Simulation summary

We ran r2SCAN with a full core hole on an O atom (neighbours Ga at 1.88 Å (which has 5 O), Ga at 1.88 Å (4 O), In at 2.15 Å (6 O), Zn at 2.33 Å (5 O)) in amorphous mixed oxide of indium, gallium and zinc in the atomic proportions 2:3:1 (melt-quench model no. 6, without defects, 1 eV smearing, energy calibration from the experimental ZnO peak position) (remark: not checked against measurements; a learned potential made the glass) and found that its peak absorption cross section at the oxygen K edge (1st peak out of 2) is 1.91 Mb and its σ_peak (O K-edge, 2nd of 2 peaks) is 0.79 Mb.
We ran r2SCAN with a full core hole on an O atom (neighbours Zn at 1.98 Å (which has 4 O), Zn at 2.00 Å (4 O), Zn at 2.16 Å (4 O), In at 2.20 Å (5 O); 1.61 Å from the defect) at an O vacancy (charge +2; the missing O was bonded to 1 In and 3 Zn; nearest metals Zn at 1.8 Å, Zn at 2.0 Å, In at 2.7 Å, Zn at 2.7 Å and In at 3.3 Å) in amorphous In-Zn oxide (In:Zn = 2:1) (1 eV broadening, energy scale calibrated to ZnO's measured peak) (remark: not checked against measurements; a learned potential made the glass) and found that its peak absorption cross section at the oxygen K edge (1st peak out of 2) is 1.10 Mb and its σ_peak (O K-edge, 2nd of 2 peaks) is 0.79 Mb.
We ran r2SCAN with half a core hole on an O atom (neighbours Ga at 1.83 Å (which has 4 O), Ga at 1.87 Å (5 O), Ga at 2.26 Å (6 O)) in amorphous mixed oxide of indium, gallium and zinc in the atomic proportions 1:4:1 (melt-quench model no. 8, without defects, 1 eV smearing, energy calibration from the experimental ZnO peak position) (remark: not checked against measurements; a learned potential made the glass) and found that its peak absorption cross section at the oxygen K edge (1st peak out of 2) is 1.62 Mb and its σ_peak (O K-edge, 2nd of 2 peaks) is 0.47 Mb.
When an O atom (neighbours Ga at 1.79 Å (which has 4 O), Ga at 1.84 Å (4 O), In at 2.23 Å (6 O)) in a-InGaZnO4 cooled at a rate of 3 × 10¹² K/s (melt-quench model no. 5, without defects, 1 eV smearing, energy calibration from the experimental ZnO peak position) is calculated with r2SCAN with a full core hole (remark: not checked against measurements; a learned potential made the glass), the peak absorption cross section at the oxygen K edge (1st peak out of 3) is 0.82 Mb, the σ_peak (O K-edge, 2nd of 3 peaks) is 0.98 Mb and the σ_abs at the 3rd of 3 O K-edge peaks is 0.35 Mb.
We ran LAK with a full core hole on r2SCAN geometries on an O atom (neighbours In at 2.00 Å (which has 6 O), In at 2.10 Å (6 O), In at 2.10 Å (5 O); 3.4 Å from the defect) at an O vacancy (charge 0; the missing O was bonded to 2 In and 2 Zn; nearest metals Zn at 1.6 Å, In at 1.7 Å, In at 2.4 Å, Zn at 2.4 Å and Zn at 3.7 Å) in amorphous mixed oxide of indium, gallium and zinc in the atomic proportions 2:1:3 (1 eV broadening applied, energy calibrant: measured ZnO peak) (remark: not checked against measurements; a learned potential made the glass) and found that its peak absorption cross section at the oxygen K edge (1st peak out of 3) is 0.97 Mb, its σ_peak (O K-edge, 2nd of 3 peaks) is 0.66 Mb and its σ_abs at the 3rd of 3 O K-edge peaks is 0.74 Mb.
We ran r2SCAN with half a core hole on an O atom (neighbours Ga at 1.86 Å (which has 4 O), Zn at 1.97 Å (4 O), In at 2.15 Å (5 O), Zn at 2.31 Å (5 O)) in amorphous mixed oxide of indium, gallium and zinc in the atomic proportions 1:1:2 (melt-quench model no. 5, without defects, 1 eV smearing, energy calibration from the experimental ZnO peak position) (remark: not checked against measurements; a learned potential made the glass) and found that its peak absorption cross section at the oxygen K edge (1st peak out of 2) is 0.97 Mb and its σ_peak (O K-edge, 2nd of 2 peaks) is 1.12 Mb.
We ran r2SCAN with a full core hole on an O atom (of a hydroxyl; neighbours Ga at 1.91 Å (which has 5 O), Ga at 2.08 Å (5 O), In at 2.52 Å (6 O); H at 0.978 Å; 0.98 Å from the defect) at interstitial H (charge +1; as a hydroxyl; nearest metals Ga at 2.4 Å, In at 2.4 Å, Ga at 2.6 Å, Ga at 2.6 Å and In at 2.8 Å) in amorphous In-Ga oxide (In:Ga = 2:1) (1 eV broadening, energy scale calibrated to ZnO's measured peak) (remark: not checked against measurements; a learned potential made the glass; includes a lasting rearrangement of the glass) and found that its peak absorption cross section at the oxygen K edge (1st peak out of 2) is 1.34 Mb and its σ_peak (O K-edge, 2nd of 2 peaks) is 1.19 Mb.
We ran LAK with a full core hole on r2SCAN geometries on an O atom (neighbours Ga at 1.87 Å (which has 4 O), In at 2.11 Å (5 O), In at 2.19 Å (6 O); 2.53 Å from the defect) at an O vacancy (charge +2; the missing O was bonded to 3 Ga; nearest metals Ga at 1.9 Å, Ga at 2.2 Å, Ga at 2.6 Å, In at 2.8 Å and Ga at 3.1 Å) in amorphous indium-gallium oxide (1:2 In:Ga) (1 eV broadening applied, energy calibrant: measured ZnO peak) (remark: not checked against measurements; a learned potential made the glass; includes a lasting rearrangement of the glass) and found that its peak absorption cross section at the oxygen K edge (1st peak out of 4) is 0.91 Mb, its σ_peak (O K-edge, 2nd of 4 peaks) is 0.85 Mb, its σ_abs at the 3rd of 4 O K-edge peaks is 1.03 Mb and its O K-edge XAS peak cross-section (peak 4 of 4) is 0.30 Mb.
When the mean spectrum of 8 random O atoms in amorphous indium-gallium oxide (1:5 In:Ga) (melt-quench model no. 2, without defects, 1 eV smearing, energy calibration from the experimental ZnO peak position) is calculated with r2SCAN with half a core hole (remark: not checked against measurements; a learned potential made the glass), the peak absorption cross section at the oxygen K edge (1st peak out of 2) is 1.10 Mb and the σ_peak (O K-edge, 2nd of 2 peaks) is 0.92 Mb.
We ran r2SCAN with a full core hole on an O atom (neighbours Ga at 1.84 Å (which has 4 O), Zn at 1.99 Å (5 O), Zn at 1.99 Å (4 O), Zn at 2.11 Å (5 O)) in amorphous gallium-zinc oxide (1:5 Ga:Zn) (melt-quench model no. 3, without defects, 1 eV smearing, energy calibration from the experimental ZnO peak position) (remark: not checked against measurements; a learned potential made the glass) and found that its peak absorption cross section at the oxygen K edge (1st peak out of 2) is 1.08 Mb and its σ_peak (O K-edge, 2nd of 2 peaks) is 0.64 Mb.
We ran LAK with a full core hole on r2SCAN geometries on an O atom (neighbours Ga at 1.87 Å (which has 4 O), Ga at 1.89 Å (4 O), Ga at 2.03 Å (5 O), Zn at 2.49 Å (5 O)) in amorphous Ga-Zn oxide (Ga:Zn = 5:1) (defect-free, quenched sample 8, 1 eV broadening, energy scale calibrated to ZnO's measured peak) (remark: not checked against measurements; a learned potential made the glass) and found that its peak absorption cross section at the oxygen K edge (1st peak out of 3) is 1.13 Mb, its σ_peak (O K-edge, 2nd of 3 peaks) is 0.80 Mb and its σ_abs at the 3rd of 3 O K-edge peaks is 0.37 Mb.
We ran LAK with a full core hole on r2SCAN geometries on an O atom (neighbours Ga at 1.84 Å (which has 4 O), Zn at 1.98 Å (4 O), Zn at 2.04 Å (4 O), Zn at 2.21 Å (4 O)) in amorphous gallium-zinc oxide (1:1 Ga:Zn) (melt-quench model no. 1, without defects, 1 eV smearing, energy calibration from the experimental ZnO peak position) (remark: not checked against measurements; a learned potential made the glass) and found that its peak absorption cross section at the oxygen K edge (1st peak out of 2) is 1.30 Mb and its σ_peak (O K-edge, 2nd of 2 peaks) is 0.40 Mb.
When an O atom (neighbours Zn at 1.97 Å (which has 4 O), Zn at 1.99 Å (4 O), In at 2.07 Å (5 O), In at 2.20 Å (6 O)) in amorphous mixed oxide of indium, gallium and zinc in the atomic proportions 5:1:3 (melt-quench model no. 6, without defects, 1 eV smearing, energy calibration from the experimental ZnO peak position) is calculated with r2SCAN with half a core hole (remark: not checked against measurements; a learned potential made the glass), the peak absorption cross section at the oxygen K edge (1st peak out of 3) is 1.11 Mb, the σ_peak (O K-edge, 2nd of 3 peaks) is 1.04 Mb and the σ_abs at the 3rd of 3 O K-edge peaks is 1.04 Mb.
When an O atom (neighbours In at 2.13 Å (which has 6 O), In at 2.14 Å (5 O), In at 2.19 Å (6 O), In at 2.20 Å (7 O)) in amorphous indium-gallium oxide (3:1 In:Ga) (melt-quench model no. 7, without defects, 1 eV smearing, energy calibration from the experimental ZnO peak position) is calculated with r2SCAN with half a core hole (remark: not checked against measurements; a learned potential made the glass), the peak absorption cross section at the oxygen K edge (1st peak out of 3) is 1.27 Mb, the σ_peak (O K-edge, 2nd of 3 peaks) is 0.91 Mb and the σ_abs at the 3rd of 3 O K-edge peaks is 0.81 Mb.
When an O atom (neighbours In at 2.01 Å (which has 5 O), In at 2.04 Å (5 O), In at 2.22 Å (6 O)) in amorphous indium-gallium oxide (1:1 In:Ga) (melt-quench model no. 7, without defects, 1 eV smearing, energy calibration from the experimental ZnO peak position) is calculated with r2SCAN with half a core hole (remark: not checked against measurements; a learned potential made the glass), the peak absorption cross section at the oxygen K edge (1st peak out of 3) is 0.89 Mb, the σ_peak (O K-edge, 2nd of 3 peaks) is 0.85 Mb and the σ_abs at the 3rd of 3 O K-edge peaks is 0.54 Mb.
When an O atom (neighbours Zn at 1.84 Å (which has 3 O), Zn at 1.98 Å (4 O), Zn at 2.00 Å (4 O), Zn at 2.02 Å (4 O); 3.3 Å from the defect) at an O vacancy (charge +2; the missing O was bonded to 4 Zn; nearest metals Zn at 2.4 Å, Zn at 2.5 Å, Zn at 2.7 Å, Zn at 2.8 Å and Zn at 3.2 Å) in amorphous gallium-zinc oxide (1:2 Ga:Zn) (1 eV broadening applied, energy calibrant: measured ZnO peak) is calculated with r2SCAN with a full core hole (remark: not checked against measurements; a learned potential made the glass), the peak absorption cross section at the oxygen K edge (1st peak out of 3) is 0.86 Mb, the σ_peak (O K-edge, 2nd of 3 peaks) is 1.10 Mb and the σ_abs at the 3rd of 3 O K-edge peaks is 0.52 Mb.
When an O atom (neighbours Ga at 1.82 Å (which has 4 O), Ga at 1.89 Å (5 O), In at 2.25 Å (6 O)) in amorphous mixed oxide of indium, gallium and zinc in the atomic proportions 3:1:1 (melt-quench model no. 7, without defects, 1 eV smearing, energy calibration from the experimental ZnO peak position) is calculated with r2SCAN with a full core hole (remark: not checked against measurements; a learned potential made the glass), the peak absorption cross section at the oxygen K edge (1st peak out of 3) is 1.08 Mb, the σ_peak (O K-edge, 2nd of 3 peaks) is 0.79 Mb and the σ_abs at the 3rd of 3 O K-edge peaks is 0.75 Mb.
We ran LAK with a full core hole on r2SCAN geometries on an O atom (of a hydroxyl; neighbours Zn at 1.95 Å (which has 4 O), Zn at 2.07 Å (4 O), Zn at 2.17 Å (4 O); H at 1.011 Å; 1.01 Å from the defect) at interstitial H (charge +1; as a hydroxyl; nearest metals Zn at 2.3 Å, Zn at 2.4 Å, Zn at 2.8 Å, Zn at 2.8 Å and Zn at 2.8 Å) in amorphous indium-zinc oxide (1:5 In:Zn) (1 eV broadening applied, energy calibrant: measured ZnO peak) (remark: not checked against measurements; a learned potential made the glass) and found that its peak absorption cross section at the oxygen K edge (1st peak out of 2) is 1.05 Mb and its σ_peak (O K-edge, 2nd of 2 peaks) is 1.52 Mb.
When an O atom (of a hydroxyl; neighbours Ga at 1.89 Å (which has 5 O), Zn at 2.00 Å (4 O); H at 0.976 Å; 0.98 Å from the defect) at interstitial H (charge +1; as a hydroxyl; nearest metals Ga at 2.4 Å, Zn at 2.6 Å, Ga at 2.7 Å, Ga at 3.3 Å and In at 3.4 Å) in amorphous In-Ga-Zn oxide (In:Ga:Zn = 1:2:1) (1 eV broadening, energy scale calibrated to ZnO's measured peak) is calculated with r2SCAN with half a core hole (remark: not checked against measurements; a learned potential made the glass), the σ_peak of the O K-edge absorption (single peak) is 1.99 Mb.
We ran r2SCAN with a full core hole on an O atom (neighbours In at 2.17 Å (which has 6 O), In at 2.18 Å (4 O), In at 2.21 Å (6 O), In at 2.25 Å (5 O); 2.41 Å from the defect) at an O vacancy (charge 0; the missing O was bonded to 4 In; nearest metals In at 1.9 Å, In at 1.9 Å, In at 2.3 Å, In at 2.4 Å and In at 3.8 Å) in amorphous indium-zinc oxide (5:1 In:Zn) (1 eV broadening applied, energy calibrant: measured ZnO peak) (remark: not checked against measurements; a learned potential made the glass; it may ionize in a larger cell) and found that its peak absorption cross section at the oxygen K edge (1st peak out of 2) is 1.21 Mb and its σ_peak (O K-edge, 2nd of 2 peaks) is 0.72 Mb.
We ran LAK with a full core hole on r2SCAN geometries on an O atom (neighbours Zn at 1.93 Å (which has 4 O), Zn at 1.95 Å (4 O), Zn at 2.17 Å (4 O), In at 2.20 Å (5 O); 2.61 Å from the defect) at an O vacancy (charge +2; the missing O was bonded to 1 In and 3 Zn; nearest metals In at 1.9 Å, Zn at 2.2 Å, Zn at 2.6 Å, Zn at 3.0 Å and Zn at 3.3 Å) in amorphous indium-zinc oxide (1:1 In:Zn) (1 eV broadening applied, energy calibrant: measured ZnO peak) (remark: not checked against measurements; a learned potential made the glass; includes a lasting rearrangement of the glass) and found that its peak absorption cross section at the oxygen K edge (1st peak out of 4) is 1.14 Mb, its σ_peak (O K-edge, 2nd of 4 peaks) is 0.73 Mb, its σ_abs at the 3rd of 4 O K-edge peaks is 0.42 Mb and its O K-edge XAS peak cross-section (peak 4 of 4) is 0.46 Mb.
We ran r2SCAN with a full core hole on an O atom (neighbours Ga at 1.89 Å (which has 4 O), Ga at 1.91 Å (4 O), Zn at 2.11 Å (4 O), Zn at 2.20 Å (4 O)) in amorphous gallium-zinc oxide (2:1 Ga:Zn) (melt-quench model no. 2, without defects, 1 eV smearing, energy calibration from the experimental ZnO peak position) (remark: not checked against measurements; a learned potential made the glass) and found that its peak absorption cross section at the oxygen K edge (1st peak out of 2) is 1.53 Mb and its σ_peak (O K-edge, 2nd of 2 peaks) is 0.84 Mb.
We ran r2SCAN with half a core hole on an O atom (neighbours Ga at 1.79 Å (which has 4 O), Ga at 1.87 Å (5 O), Ga at 1.99 Å (6 O)) in amorphous Ga2O3 (melt-quench model no. 6, without defects, 1 eV smearing, energy calibration from the experimental ZnO peak position) (remark: not checked against measurements; a learned potential made the glass) and found that its peak absorption cross section at the oxygen K edge (1st peak out of 2) is 1.26 Mb and its σ_peak (O K-edge, 2nd of 2 peaks) is 1.07 Mb.
When an O atom (neighbours Zn at 1.92 Å (which has 4 O), In at 2.03 Å (5 O), In at 2.11 Å (6 O)) in amorphous mixed oxide of indium, gallium and zinc in the atomic proportions 3:1:2 (melt-quench model no. 6, without defects, 1 eV smearing, energy calibration from the experimental ZnO peak position) is calculated with LAK with a full core hole on r2SCAN geometries (remark: not checked against measurements; a learned potential made the glass), the peak absorption cross section at the oxygen K edge (1st peak out of 3) is 0.88 Mb, the σ_peak (O K-edge, 2nd of 3 peaks) is 0.89 Mb and the σ_abs at the 3rd of 3 O K-edge peaks is 0.33 Mb.